Computed values

Fe2UO6 [P-31m], transition: Néel / HSE06 fit to orders / θCW (HSE06, fit to magnetic configurations): 13 K
SrFe₈In₄V₂O₂₄ [P3̄m1, no. 164], transition: either / HSE06 fit to orders / θCW (HSE06, fit to magnetic configurations): -1011 K
MnTi2O6 [I41md], transition: Néel / HSE06 fit to orders / θCW (HSE06, fit to magnetic configurations): -15 K
LiCuMgCrO₄ [P2/m, no. 10], transition: Curie / HSE06 fit to orders / θCW (HSE06, fit to magnetic configurations): -144 K
Bi₄Fe₃O₁₂ [I4̄3d, no. 220], transition: Néel / HSE06 fit to orders / θCW (HSE06, fit to magnetic configurations): -73 K
molybdenum pentoxide [C2/m, no. 12], transition: Néel / HSE06 fit to orders / θCW (HSE06, fit to magnetic configurations): -274 K
Cu₅FeSc₆O₁₃ [P6̄m2, no. 187], transition: Néel / HSE06 fit to orders / θCW (HSE06, fit to magnetic configurations): -1403 K
Bi₂Fe₄O₉ [Pbam, no. 55], transition: Néel / HSE06 fit to orders / θCW (HSE06, fit to magnetic configurations): -901 K
CuFeIn₂O₅ [P6̄m2, no. 187], transition: Néel / HSE06 fit to orders / θCW (HSE06, fit to magnetic configurations): -1044 K
Cu₂CrO₅ [I4₁/a, no. 88], transition: Néel / HSE06 fit to orders / θCW (HSE06, fit to magnetic configurations): 2 K
CuMn3O4 [C2/m], transition: Néel / HSE06 fit to orders / θCW (HSE06, fit to magnetic configurations): -755 K
Na7CuOs4Ta4O24 [R3], transition: Néel / HSE06 fit to orders / θCW (HSE06, fit to magnetic configurations): -626 K
Cu₂MoO₅ [I4₁/a, no. 88], transition: Néel / HSE06 fit to orders / θCW (HSE06, fit to magnetic configurations): 0.0 K
Mn3PdF8 [R-3], transition: Curie / HSE06 fit to orders / θCW (HSE06, fit to magnetic configurations): -133 K
ZnMn₃O₄ [I4̄2m, no. 121], transition: Néel / HSE06 fit to orders / θCW (HSE06, fit to magnetic configurations): -865 K
Cs₂LiCu₃F₁₂ [R3̄m, no. 166], transition: Néel / HSE06 fit to orders / θCW (HSE06, fit to magnetic configurations): -327 K
MnGeO₄ [I4₁md, no. 109], transition: Néel / HSE06 fit to orders / θCW (HSE06, fit to magnetic configurations): -66 K
Cu₅FeSc₂Ga₃AlO₁₃ [P3m1, no. 156], transition: Néel / HSE06 fit to orders / θCW (HSE06, fit to magnetic configurations): -2211 K
Fe₂WO₆ [R3m, no. 160], transition: Néel / HSE06 fit to orders / θCW (HSE06, fit to magnetic configurations): -1071 K
MgVO₂ [R3̄m, no. 166], transition: either / HSE06 fit to orders / θCW (HSE06, fit to magnetic configurations): -1606 K
Rb₂CuPd₂S₄ [C2/m, no. 12], transition: Néel / HSE06 fit to orders / θCW (HSE06, fit to magnetic configurations): 22 K
Cu₆ThO₈ [Fm3̄m, no. 225], transition: Néel / HSE06 fit to orders / θCW (HSE06, fit to magnetic configurations): -196 K
hexagonal FeInO₃, transition: Néel / HSE06 fit to orders / θCW (HSE06, fit to magnetic configurations): -1038 K
lithium nickel oxide [I4₁/a, no. 88], transition: Néel / HSE06 fit to orders / θCW (HSE06, fit to magnetic configurations): -11 K [experiment: LiNiO2 (R-3m): Curie-Weiss temperature = 30 K (slightly Ni-rich Li1-zNi1+zO2, z about 0.027; fit 50 K to room temperature, magnetic susceptibility)]